Simulation summary

r2SCAN ΔSCF predicts that a hydroxyl's O at an O vacancy holding two H (charge +2) in In-Zn-O in the amorphous phase (In:Zn at. ratio 1:3) (remark: a learned potential made the glass) has a dispersion (1 s.d.) of oxygen 1s core-level shifts among 7 sites of 0.32 eV.
r2SCAN ΔSCF gives the O atom (of those within 4 Å) whose 1s level changes most at interstitial H (charge -1) in amorphous In-Ga-Zn oxide (In:Ga:Zn = 1:3:2) (remark: not checked against measurements; a learned potential made the glass; some sites aren't minima in HSE06; some sites include a lasting rearrangement of the glass; most sites probably have a lower form) a dispersion (1 s.d.) of oxygen 1s core-level shifts among 31 sites of 0.43 eV.
LAK ΔSCF on r2SCAN geometries gives a hydroxyl's O at an O vacancy holding two H (charge +2) in In-Zn-O in the amorphous phase (In:Zn at. ratio 5:1) (remark: a learned potential made the glass; some sites include a lasting rearrangement of the glass) a dispersion (1 s.d.) of oxygen 1s core-level shifts among 7 sites of 0.29 eV.
LAK ΔSCF on r2SCAN geometries predicts that the O atom (of those within 4 Å) whose 1s level changes most at an O vacancy holding one H (charge -1; with two electrons trapped on metals) in Ga-Zn-O in the amorphous phase (Ga:Zn at. ratio 2:1) (remark: not checked against measurements; a learned potential made the glass; some sites may ionize in a larger cell; some sites include a lasting rearrangement of the glass) has a dispersion (1 s.d.) of oxygen 1s core-level shifts among 26 sites of 0.41 eV.